Computed values

We ran r²SCAN + transition-state theory on V_O in low-density a-InGaZnO<sub>4</sub> (4.75 g/cm³) (N = 168 atoms, sample 8) (remark: a learned potential made the glass; not checked against measurements; corrected for the glass's own relaxation; a lower path may be missing) and found that its E<sub>a</sub> from an Arrhenius fit of the defect diffusivity over 100–400 °C, charge state +2 is 1.55 eV and its log₁₀(D₀ / cm² s⁻¹) for charge state +2, 100–400 °C is -2.3.
We ran HISS + transition-state theory with r²SCAN prefactors on oxygen vacancy in 1:3:6 amorphous In-Ga-Zn oxide (In:Ga:Zn cation ratio) (N = 154 atoms, sample 6) (remark: a learned potential made the glass; not checked against measurements; corrected for the glass's own relaxation) and found that its E<sub>a</sub> from an Arrhenius fit of the defect diffusivity over 100–400 °C, charge state +2 is 1.36 eV and its log₁₀(D₀ / cm² s⁻¹) for charge state +2, 100–400 °C is -3.5.
When oxygen vacancy in 3:2:1 amorphous In-Ga-Zn oxide (In:Ga:Zn cation ratio) (N = 174 atoms, sample 2) is calculated with r²SCAN + transition-state theory (remark: a learned potential made the glass; not checked against measurements; corrected for the glass's own relaxation), the E<sub>a</sub> from an Arrhenius fit of the defect diffusivity over 100–400 °C, charge state +2 is 1.31 eV and the log₁₀(D₀ / cm² s⁻¹) for charge state +2, 100–400 °C is -1.7.
We ran DD-PBE0 + transition-state theory with r²SCAN prefactors on oxygen vacancy in 2:1:1 amorphous In-Ga-Zn oxide (In:Ga:Zn cation ratio) (N = 171 atoms, sample 2) (remark: a learned potential made the glass; not checked against measurements; corrected for the glass's own relaxation) and found that its E<sub>a</sub> from an Arrhenius fit of the defect diffusivity over 100–400 °C, charge state +2 is 1.00 eV and its log₁₀(D₀ / cm² s⁻¹) for charge state +2, 100–400 °C is -2.2.
When interstitial hydrogen in amorphous indium gallium zinc oxide (In:Ga:Zn = 3:1:2) (N = 168 atoms, sample 7) is calculated with HISS + transition-state theory with r²SCAN prefactors (remark: a learned potential made the glass; the activation energy is too high, to judge by measurements), the E<sub>a</sub> from an Arrhenius fit of the defect diffusivity over 100–400 °C, charge state +1 is 1.45 eV and the log₁₀(D₀ / cm² s⁻¹) for charge state +1, 100–400 °C is -0.6.
We ran r²SCAN + transition-state theory on interstitial hydrogen in amorphous indium gallium zinc oxide (In:Ga:Zn = 2:1:3) (N = 162 atoms, sample 6) (remark: a learned potential made the glass; the activation energy is too high, to judge by measurements) and found that its E<sub>a</sub> from an Arrhenius fit of the defect diffusivity over 100–400 °C, charge state +1 is 1.32 eV and its log₁₀(D₀ / cm² s⁻¹) for charge state +1, 100–400 °C is -1.4.
We ran r²SCAN + transition-state theory on O vacancy in amorphous In–Ga–O with a cation ratio In:Ga of 1:1 (N = 180 atoms, sample 5) (remark: a learned potential made the glass; not checked against measurements) and found that its E<sub>a</sub> from an Arrhenius fit of the defect diffusivity over 100–400 °C, charge state +2 is 1.06 eV and its log₁₀(D₀ / cm² s⁻¹) for charge state +2, 100–400 °C is -2.1.
When O vacancy in amorphous In–Zn–O with a cation ratio In:Zn of 2:1 (N = 168 atoms, sample 7) is calculated with HISS + transition-state theory with r²SCAN prefactors (remark: a learned potential made the glass; not checked against measurements; corrected for the glass's own relaxation), the E<sub>a</sub> from an Arrhenius fit of the defect diffusivity over 100–400 °C, charge state +2 is 1.56 eV and the log₁₀(D₀ / cm² s⁻¹) for charge state +2, 100–400 °C is -1.4.